PET-OMat-S (machine-learned potential) run on CrFeCo2 (C2/m) finished: arithmetic mean of the Voigt and Reuss shear moduli = 111.8 GPa, E_VRH = 208.5 GPa, highest zone-center phonon frequency of the computed cell = 290.3 cm⁻¹, enthalpy of mixing ΔH_mix from the Pmma end members CrCo and FeCo = -9.269 meV/atom, νH = -0.068, longitudinal acoustic velocity (polycrystalline average) = 4.956 km/s
HISS run on Sc₆Ge₂PS₃ (P1̄, no. 2), substitutional oxygen on the sulfur site (O_S) (site 1 of 2), sublattice concentration 1/9 finished: density of electronic states g(E) within roughly 0.4 eV on either side of the Fermi level = 0.170 states/eV per atom
EAM (force field) run on Pt₄Ni₅(110) slab (C2/m, no. 12), slab thickness = 13.3 Å finished: specific surface energy = 2.80 J m⁻²
vdW-DF3-opt2 run on MgAg₂Zn(110) slab (Fm3̄m, no. 225), slab thickness = 9.0 Å finished: E_vac − EF = 4.54 eV